* ordered Sr0.5Ca0.5PdSn2(100) (Amm2), terminated by Sn over SrPd: r2SCAN work function 4.08 eV
* DyRh2Si2 (I4/mmm), neutral Si vacancy, Si-rich: r2SCAN unrelaxed formation energy 3.49 eV, change of net moment without 4f moments 0.0 μB